DFT results

Compound & Symmetry & Case & Theory & Mean screening shift of the Ni 2p3/2 core level [eV] \\
\hline
LaNiGe$_3$ & I4mm & element: Ni & DFT-r2SCAN & -0.01 \\